{"compound": "BIrZn", "space_group": "P4/nmm", "method": "r²SCAN", "magnetic moment per atom [μB/atom]": 0.00}